Compound & Symmetry & System & Functional & Remark & Result & measured \\
\hline
a-SiCN:H (21 at.% H, Si$_{46}$N$_{32}$C$_{26}$H$_{28}$) & - & reaction Si-H + H2O → Si-OH + H2 of one molecule with one Si-H bond, one representative site: d(Si–H) = 1.49 Å, attacked Si neighbors 1 H + 1 N + 2 C, leaving H neighbors 1 Si & r2SCAN+rVV10 & the glass is a bond-switching model; this glass's gap and easiest reactions may be those of defects & transition-state ΔZPE with respect to the free molecule and the bare glass -0.03 eV & - \\
amorphous WO3 with 4.1 OH per nm² (a model of tungsten's native oxide) & - & MoCl5 adsorbed on a full inhibitor layer of bis(dimethylamino)dimethylsilane (bound by SiMe2(NMe2)2 + 2 H* → SiC4H13N* + C2H7N; 2.0 per nm²), less one molecule per cell,, 1.46 nm² cell & optB88-vdW//r2SCAN+rVV10 & not checked against measurements; one patch of a glass that a learned potential made & molecular ΔE$_{ads}$ (negative for binding) -1.89 eV & - \\
elementary step Mo(NH$_{2}$)Br* → Mo(HBr)(NH)* on β-Mo$_{2}$N(001) with Mo/N termination & - & - & optB88-vdW//rev-vdW-DF2 & the same calculation in rev-vdW-DF2 missed its lab check; the program warned about an electronic state; only an estimate, as no saddle converged & E$_{a}$ from the adsorbed reactant 2.82 eV & - \\
c-BN & - & substitutional Zn impurity at the B site, 1E20 defects/cc, defect charge -1, free-carrier scattering off & r2SCAN + T-matrix and Boltzmann transport & this method missed its lab check on dopants that give free carriers; the defect's scattering is probably a little low & avg. phonon-defect scattering rate (ΔIFC only, f = 3 THz) 0.062 ns⁻¹; avg. phonon-defect scattering rate (ΔIFC only, f = 4 THz) 0.20 ns⁻¹; avg. phonon-defect scattering rate (ΔIFC only, f = 6 THz) 1.2 ns⁻¹; avg. phonon-defect scattering rate (ΔIFC only, f = 8 THz) 5.5 ns⁻¹; avg. phonon-defect scattering rate (ΔIFC only, f = 12 THz) 94 ns⁻¹; avg. phonon-defect scattering rate (ΔIFC only, f = 16 THz) 120 ns⁻¹ & - \\
gas-phase electron-impact dissociative ionization HfH$_{2}$F + e⁻ → H⁺ + HfHF + 2e⁻ & - & - & r2SCAN-D4//ωB97X-D3(BJ) & not checked against measurements; a structure keeps a stray imaginary mode & thermodynamic energy threshold E$_{thr}$ at 0 K 16.86 eV & - \\
Ta & Im-3m & free-standing 2.34 nm thick (110) film, 10 atomic layers, 300 K, current along [1-1-1] & PBEsol on rescaled r2SCAN geometries & not checked against measurements & width-normalised ballistic conductance for a chemical potential shift of -0.2 eV 47.0 G₀/nm; width-normalised ballistic conductance for a chemical potential shift of -0.1 eV 45.6 G₀/nm; width-normalised ballistic conductance for a chemical potential shift of +0.1 eV 40.2 G₀/nm; width-normalised ballistic conductance for a chemical potential shift of +0.2 eV 38.7 G₀/nm & - \\
gas-phase ion-pair formation e⁻ + AlMe(SiH3) → Al(SiH3)⁺ + CH3⁻ + e⁻ & - & - & r2SCAN-D4//ωB97X-D3(BJ) & not checked against measurements & thermodynamic energy threshold E$_{thr}$ at 0 K 9.58 eV & - \\
bare monoclinic ZrO2(-111) & - & Si atom (in Cl4Si2; bonded to 2 Cl and Si, and to O of the surface; one of 2 alike) of reacted Si2Cl6 (split into Cl4Si2 (on O and Zr) and 2 × Cl (on Zr)), coverage 0.75 per nm² & r2SCAN+rVV10 & other products may be lower & shortest Si-Cl bond distance 2.03 Å; max. Si-Cl bond distance 2.05 Å; Si–Si bond length 2.34 Å; bond length between adsorbate Si and surface O 1.61 Å; height above the topmost non-hydrogen atom of the adsorbate-free surface 1.7 Å & - \\
Pca21-phase HfO$_{2}$ with silicon on 6.25% of its cation sites and charge-uncompensated vacancies on 3.12% of its O sites & - & zero pressure, single Hf$_{30}$Si$_{2}$O$_{62}$ SQS realization, uniform (no nucleation or domain walls) switching via Pbcm with through-plane O displacement past the cations & HSE06 on r2SCAN+rVV10 geometries & not checked against measurements & ferroelectric switching barrier 216.8 meV per formula unit & - \\
IGZO & P2/m & Ga-site Sb (Sb$_\text{Ga}$), Ga and Zn ordered in rows, charge +1, spin 1/2, about Cs symmetry, nucleus: O with 1 Sb at 2.02 Å and 3 In at 2.25 to 2.27 Å, 2.02 Å from the atom with the most spin & DFT-HSE06 & this charge is never the stable one & smallest-magnitude principal value of the ¹⁷O hyperfine tensor -74.6 MHz; ¹⁷O principal hyperfine coupling constant (middle by magnitude) -74.7 MHz; oxygen-17 hyperfine interaction tensor eigenvalue farthest from zero -120 MHz; core-polarization contribution to the ¹⁷O isotropic hyperfine coupling constant 11.0 MHz & - \\
platinum silicide(001) surface & Pnma & outer planes as cut: Si/Si/Pt/Pt at depths of 0.0/1.0/1.7/2.3 Å, axes: 5.7 × 3.6 × 6.0 Å & optB88-vdW//rev-vdW-DF2 & not checked against measurements & E$_{vac}$ − E$_{F}$ 5.03 eV & PtSi (Pnma): work function = 5.4 eV (approximate mid-value of reported values) \\
the aqueous cleavage of the Si-N bond of Si(NH2)3-N(SiH3)2 (a cluster model of silicon nitride) by HF & - & 3 further explicit waters, etchant at 1 mol/L, an alternative to the lowest path found, associative path & r2SCAN-D4/SMD//B3LYP-D4 & this method missed its lab check; ωB97M-V's Si-N barriers are far below those from measured etch rates & effective activation Gibbs energy at 25 °C (maximum rise above the lowest preceding minimum, reactants included) 74.0 kJ mol⁻¹ & - \\
the gas-phase reaction SiCl3(hfac) → SiCl3 + hfac & - & hfac: hexafluoroacetylacetonato & PBE0-D3(BJ) & not checked against measurements & bond dissociation energy at 298 K (as an enthalpy) 386.8 kJ mol⁻¹; ΔS of reaction at T = 298 K and p = 1 bar 206 J/(mol K) & - \\
zinc-blende InP & F-43m & C on P's site, charge -1, no free-carrier scattering, 1e20 defects/cm³ & PBEsol (partly with r2SCAN force constants) + T-matrix and Boltzmann transport & the same calculation in r2SCAN missed its lab check on dopants that give free carriers; the defect's scattering is probably a little low & mean phonon-defect scattering rate τ⁻¹ at a frequency of 0.5 THz 0.0069 ns⁻¹; mean phonon-defect scattering rate τ⁻¹ at a frequency of 1 THz 0.28 ns⁻¹; mean phonon-defect scattering rate τ⁻¹ at a frequency of 1.5 THz 6.6 ns⁻¹; mean phonon-defect scattering rate τ⁻¹ at a frequency of 2 THz 42 ns⁻¹; mean phonon-defect scattering rate τ⁻¹ at a frequency of 3 THz 47 ns⁻¹ & - \\
Cu$_{2}$O(100) with 5.6×10¹⁴ cm⁻² bridging OH (copper native oxide model) & - & full inhibitor layer of trimethoxy(propyl)silane (bound by Si(nPr)(OMe)3 + H* → SiC5H13O2* + CH4O), 1.43 nm² surface unit cell, packing density 2.1 molecules/nm² & optB88-vdW//r2SCAN+rVV10 & r2SCAN+rVV10 missed its lab check on layers' densities and losses; this layer may not form & mean reaction energy per molecule -0.92 eV; re-adsorption reaction energy of the least strongly bound molecule -0.76 eV & - \\
HF-adsorbed β-Ga$_{2}$O$_{3}$(010) (rearranged, initially clean, 15.3 molecules/nm²) & - & removal of one surface atom as H2O(g), simulation cell with a 1.37 nm² cross-section parallel to the surface & rev-vdW-DF2//r2SCAN+rVV10 & not checked against measurements; a rebuilt layer, which a real surface needn't reach; an upper bound & lowest removal energy found among the sites, with any ligands supplied by the surface 0.83 eV & - \\